Calculated properties

According to r²SCAN, BaB4Se7 (Pmn21) (at 600 K) has a cubic forces at classical thermal displacements percent of harmonic of 21, a four phonon percent of heat carrying phonons scattering of 12 and a tunnelling percent of conductivity of 14.
According to r²SCAN, orthorhombic K$_{2}$Li$_{14}$Pb$_{3}$O$_{14}$ (#71) has a mean phonon frequency (K) of 91 cm-1, a mean phonon frequency (Li) of 443 cm-1, a mean phonon frequency (Pb) of 137 cm-1 and a mean phonon frequency (O) of 373 cm-1.
At the r²SCAN+rVV10 level, orthorhombic GeS$_{2}$ (#43) (at a temperature of 600 K) shows a frequency below which heat is carried in 100 nm grains (50%) of 36 cm-1 and a frequency below which heat is carried in 100 nm grains (90%) of 203 cm-1.
According to r²SCAN+rVV10, orthorhombic SiAs2 (Pbam) (at 600 K) has a frequency below which heat is carried in 100 nm grains (50%) of 71 cm-1 and a frequency below which heat is carried in 100 nm grains (90%) of 134 cm-1.
According to r²SCAN+U and HSE06, monoclinic Ba$_{2}$FeN$_{2}$ (#12) has a strongest infrared line of 502 cm-1, a strongest infrared line's intensity of 1045 km/mol, a total infrared intensity of 4483 km/mol and a highest polar longitudinal frequency of 627 cm-1.
At the r²SCAN level, monoclinic La$_{3}$CuO$_{6}$ (#10) shows a strongest Raman line of 596 cm-1, a strongest Raman line percent of area of 43, a strongest Raman line efficiency of 3100 ×10⁻⁹ per cm per sr, a total Raman efficiency of 7300 ×10⁻⁹ per cm per sr and a mean electronic permittivity of 5.30.
According to r²SCAN+U, YCu3V4O12 (C2/m) has a mean phonon frequency of 346 cm-1, a Debye temperature of the mean phonon frequency of 663 K, a widest phonon gap of 23 cm-1, a zero point energy of 64.3 meV/atom and an isochoric specific heat at 298 K of 0.577 J/(g K).
According to r²SCAN, monoclinic NiHf$_{2}$S$_{4}$ (#8) has a vibrational free energy (50 K) of 40 meV/atom, a vibrational free energy (100 K) of 37 meV/atom, a vibrational free energy (200 K) of 22 meV/atom, a vibrational free energy (298 K) of -3 meV/atom, a vibrational free energy (600 K) of -120 meV/atom and a vibrational free energy (1000 K) of -335 meV/atom.
At the r²SCAN level, tetragonal Y$_{2}$Pd$_{4}$P$_{3}$ (#119) shows a formation energy of -1.12 eV/atom.
At the r²SCAN level, tetragonal BaLaScO$_{4}$ (#107) shows a powder d of 2.68 pm/V, a largest d with pump and harmonic polarised alike of 3.21 pm/V and a Miller ratio of 0.065 pm/V.
At the r²SCAN level, Ca4Hf4O11 (Pm) (at 300 K) shows a lattice thermal conductivity within one 100 nm grain (a) of 2.6 W/(m K), a lattice thermal conductivity within one 100 nm grain (b) of 2.3 W/(m K) and a lattice thermal conductivity within one 100 nm grain (c) of 2.6 W/(m K).
At the r²SCAN level, orthorhombic Cu$_{2}$SiTe$_{2}$Se (#36) shows a formation energy of -0.16 eV/atom.
According to r²SCAN and HSE06, rhombohedral CuAlF$_{6}$ (#148) has a strongest infrared line of 583 cm-1, a strongest infrared line's intensity of 1253 km/mol, a total infrared intensity of 3196 km/mol and a highest polar longitudinal frequency of 735 cm-1.
According to r²SCAN, rhombohedral LiSr$_{3}$TaO$_{6}$ (#167) has a rms displacement at 298 K (Li, c) of 0.139 Å, a rms displacement at 298 K (Li, perpendicular to c) of 0.267 Å, a rms displacement at 298 K (Sr, c) of 0.080 Å, a rms displacement at 298 K (Sr, perpendicular to c) of 0.081 Å, a rms displacement at 298 K (Ta, c) of 0.068 Å and a rms displacement at 298 K (Ta, perpendicular to c) of 0.065 Å.
According to r²SCAN, Mg4Nb2O9 (P-3c1) has a highest phonon frequency of 809 cm-1, a highest longitudinal phonon frequency at gamma of 809 cm-1, a mean phonon frequency of 391 cm-1, a Debye temperature of the mean phonon frequency of 750 K, a widest phonon gap of 0 cm-1 and a zero point energy of 72.7 meV/atom.
At the r²SCAN+rVV10 and r²SCAN level, αII-VO(PO$_{4}$) shows an electron Frohlich coupling of 3.40, an electron polaron binding of 322 meV, an electron polaron mass of 6.8 m_e, a hole Frohlich coupling of 2.93, a hole polaron binding of 274 meV and a hole polaron mass of 4.3 m_e.
At the HSE06 + SOC level, holes in rhombohedral YI$_{3}$ (#148) shows a highest power factor over relaxation time (300 K) of 6.5 ×10¹⁰ W/(m K² s), a highest power factor over relaxation time (600 K) of 18 ×10¹⁰ W/(m K² s) and a highest power factor over relaxation time (900 K) of 25 ×10¹⁰ W/(m K² s).
According to r²SCAN+rVV10, tetragonal ordered In$_{0.5}$Al$_{0.5}$Sb (#122) has a vibrational free energy (50 K) of 28 meV/atom, a vibrational free energy (100 K) of 23 meV/atom, a vibrational free energy (200 K) of -1 meV/atom, a vibrational free energy (298 K) of -35 meV/atom, a vibrational free energy (600 K) of -183 meV/atom and a vibrational free energy (1000 K) of -438 meV/atom.
According to r²SCAN and PBEsol+U, cubic V$_{4}$SiTe$_{4}$S$_{4}$ (#216) (remark: signs depend on the cell's orientation) has a piezoelectric stress coefficient (e14) of -0.03 C/m².
At the r²SCAN level, MgS (R3m) shows a rms displacement at 298 K (Mg, c) of 0.114 Å, a rms displacement at 298 K (Mg, perpendicular to c) of 0.111 Å, a rms displacement at 298 K (S, c) of 0.107 Å and a rms displacement at 298 K (S, perpendicular to c) of 0.105 Å.
At the r²SCAN level, CuGa3P2Se2 (P-4m2) shows a static dielectric constant of 11.6.
According to r²SCAN+rVV10 and r²SCAN, orthorhombic BaYAuSe$_{2}$S (#63) has a strongest infrared line of 147 cm-1, a strongest infrared line's intensity of 433 km/mol, a total infrared intensity of 1766 km/mol and a highest polar longitudinal frequency of 261 cm-1.
According to r²SCAN+rVV10, triclinic KAlH$_{4}$P$_{4}$O$_{14}$ (#2) has an energy above hull of 0.0 meV/atom, a cohesive energy of 5.07 eV/atom and a density of 2.66 g/cm³.
At the r²SCAN+rVV10 level, orthorhombic Nd$_{4}$N$_{2}$Te$_{3}$ (#62) (at a temperature of 300 K) shows a lattice thermal conductivity within one 100 nm grain (a) of 0.79 W/(m K), a lattice thermal conductivity within one 100 nm grain (b) of 1.4 W/(m K) and a lattice thermal conductivity within one 100 nm grain (c) of 0.80 W/(m K).